DFT results

formula  case  method  remark  result
HfS2(P-3m1):N_S 1.04%, 3.1×10²⁰ cm⁻³  bulk layered host at its undoped r2SCAN+rVV10 lattice constants, regularly spaced neutral dopants, without spin-orbit effects  LAK on r²SCAN+rVV10 geometries  the same calculation in HSE06 missed its lab check  optical effective mass along c (undoped host with as many holes in rigid bands) 0.360 m_e; optical effective mass perpendicular to c (undoped host with as many holes in rigid bands) 2.45 m_e
InAlP2 (P-4m2) doped with cadmium to 6.8×10²⁰ cm⁻³ (6.25% of the indium sites)  ordered alloy, periodically repeated neutral dopants, lattice constants fixed at the undoped r2SCAN values, no SOC  HSE06 on r²SCAN geometries  this method missed its lab check  optical effective mass along c (undoped host with as many holes in rigid bands) 0.710 m_e; optical effective mass perpendicular to c (undoped host with as many holes in rigid bands) 0.606 m_e
wurtzite CdSe (P63mc) with Al on 2.78% of the Cd sites (4.9×10²⁰ cm⁻³)  periodic array of neutral dopants, at the undoped r2SCAN+rVV10 lattice, no spin-orbit coupling  TASK on r²SCAN geometries  the same calculation in HSE06 missed its lab check  optical effective mass along c (undoped host with as many electrons in rigid bands) 0.311 m_e; optical effective mass perpendicular to c (undoped host with as many electrons in rigid bands) 0.357 m_e
4H polytype of SiC (P6₃mc) in which bismuth occupies 1.56% of the carbon sites (7.6×10²⁰ dopants per cm³)  ordered array of neutral impurities on hexagonal (h) sites, 4 nearest-neighbor Si, pure host's r2SCAN lattice, local symmetry 3m, spin-orbit coupling neglected  HSE06 on r²SCAN geometries  this method missed its lab check; another form is close in energy, and other methods may prefer it  optical effective mass along c (undoped host with as many electrons in rigid bands) 0.559 m_e; optical effective mass perpendicular to c (undoped host with as many electrons in rigid bands) 0.364 m_e
GaAlAs2 (P-4m2) with Cd on 6.25% of the Al sites (6.8×10²⁰ cm⁻³)  ordered alloy, periodic array of neutral dopants, at the undoped r2SCAN lattice, no spin-orbit coupling  HSE06 on r²SCAN geometries  this method missed its lab check  optical effective mass along c (undoped host with as many holes in rigid bands) 0.467 m_e; optical effective mass perpendicular to c (undoped host with as many holes in rigid bands) 0.471 m_e
anatase TiO2 (I41/amd) with W on 3.12% of the Ti sites (9.1×10²⁰ cm⁻³)  periodic array of neutral dopants, at the undoped r2SCAN lattice, no spin-orbit coupling  TASK on r²SCAN geometries  the same calculation in HSE06 missed its lab check  optical effective mass along c (undoped host with as many electrons in rigid bands) 13.3 m_e; optical effective mass perpendicular to c (undoped host with as many electrons in rigid bands) 0.774 m_e
wurtzite CdS (P63mc) with Al on 6.25% of the Cd sites (1.2×10²¹ cm⁻³)  periodic array of neutral dopants, at the undoped r2SCAN+rVV10 lattice, no spin-orbit coupling  r2SCAN  the same calculation in HSE06 missed its lab check  optical effective mass along c (undoped host with as many electrons in rigid bands) 0.487 m_e; optical effective mass perpendicular to c (undoped host with as many electrons in rigid bands) 0.519 m_e
SnO2 (space group P42/mnm) with 1.04% of the O atoms replaced by I (5.7×10²⁰ cm⁻³)  dopants neutral and periodically arranged, cell fixed at undoped r2SCAN, Wyckoff site symmetry m, no SOC  LAK on r²SCAN geometries  the same calculation in HSE06 missed its lab check; another form is close in energy, and other methods may prefer it  optical effective mass along c (undoped host with as many electrons in rigid bands) 0.309 m_e; optical effective mass perpendicular to c (undoped host with as many electrons in rigid bands) 0.376 m_e
R3m-structured InGaZnO4 with 4.9×10²⁰ F atoms per cubic centimeter in place of 1% of its O atoms  Ga and Zn in separate layers, periodic neutral dopants, site beside 1 Ga and 3 Zn, undoped r2SCAN lattice, site symmetry 3m, no SOC  TASK on r²SCAN geometries  the same calculation in HSE06 missed its lab check; another form is close in energy, and other methods may prefer it  optical effective mass along c (undoped host with as many electrons in rigid bands) 0.376 m_e; optical effective mass perpendicular to c (undoped host with as many electrons in rigid bands) 0.366 m_e
GaAlAs2 (P-4m2) doped with carbon to 3.4×10²⁰ cm⁻³ (1.56% of the arsenic sites)  ordered alloy, periodically repeated neutral dopants, lattice constants fixed at the undoped r2SCAN values, no SOC  LAK on r²SCAN geometries  the same calculation in HSE06 missed its lab check  optical effective mass along c (undoped host with as many holes in rigid bands) 0.482 m_e; optical effective mass perpendicular to c (undoped host with as many holes in rigid bands) 0.484 m_e
Zn2SnO4 (P4122) with In at 3.12% of the Zn positions and a dopant density of 7.7×10^20 cm^-3  neutral dopant in a periodic supercell, site coordinated by 6 O, undoped r2SCAN lattice parameters, site symmetry 2, without SOC  r2SCAN  the same calculation in HSE06 missed its lab check; another form is close in energy, and other methods may prefer it  optical effective mass along c (undoped host with as many electrons in rigid bands) 0.403 m_e; optical effective mass perpendicular to c (undoped host with as many electrons in rigid bands) 0.397 m_e
2H-phase MoS2 (P63/mmc) with 3.12% Re-for-Mo substitution (dopant concentration 5.8×10²⁰ cm⁻³)  bulk layered host at its undoped r2SCAN+rVV10 lattice constants, regularly spaced neutral dopants, without spin-orbit effects  LAK on r²SCAN+rVV10 geometries  the same calculation in HSE06 missed its lab check  optical effective mass along c (undoped host with as many electrons in rigid bands) 1.07 m_e; optical effective mass perpendicular to c (undoped host with as many electrons in rigid bands) 0.615 m_e
2H-phase MoS2 (P63/mmc) with 3.12% V-for-Mo substitution (dopant concentration 5.8×10²⁰ cm⁻³)  bulk layered host at its undoped r2SCAN+rVV10 lattice constants, regularly spaced neutral dopants, without spin-orbit effects  LAK on r²SCAN+rVV10 geometries  the same calculation in HSE06 missed its lab check  optical effective mass along c (undoped host with as many holes in rigid bands) 1.05 m_e; optical effective mass perpendicular to c (undoped host with as many holes in rigid bands) 0.759 m_e
rutile GeO2:F (P42/mnm) with F_O on 3.12% of O sites, 2.2×10²¹ cm⁻³  regularly spaced neutral dopants, constrained to the pristine r2SCAN cell, no SO coupling  LAK on r²SCAN geometries  the same calculation in HSE06 missed its lab check  optical effective mass along c (undoped host with as many electrons in rigid bands) 0.488 m_e; optical effective mass perpendicular to c (undoped host with as many electrons in rigid bands) 0.592 m_e
InN:Te (P6_3mc, N_Te = 4.5×10²⁰ cm⁻³, substitutional on 1.39% of the N sublattice)  regularly spaced neutral dopants, constrained to the pristine r2SCAN cell, no SO coupling  LAK on r²SCAN geometries  the same calculation in HSE06 missed its lab check  optical effective mass along c (undoped host with as many electrons in rigid bands) 0.307 m_e; optical effective mass perpendicular to c (undoped host with as many electrons in rigid bands) 0.334 m_e
2H-phase MoSe2 (P63/mmc) with 4.17% Ti-for-Mo substitution (dopant concentration 6.7×10²⁰ cm⁻³)  bulk layered host at its undoped r2SCAN+rVV10 lattice constants, regularly spaced neutral dopants, without spin-orbit effects  r²SCAN on r²SCAN+rVV10 geometries  the same calculation in HSE06 missed its lab check  optical effective mass along c (undoped host with as many holes in rigid bands) 1.34 m_e; optical effective mass perpendicular to c (undoped host with as many holes in rigid bands) 0.893 m_e